- Zr2PdAl3 [P63/mmc]: r²SCAN permittivity at 633 nm (ε1) 1.3, permittivity at 633 nm (ε2) 20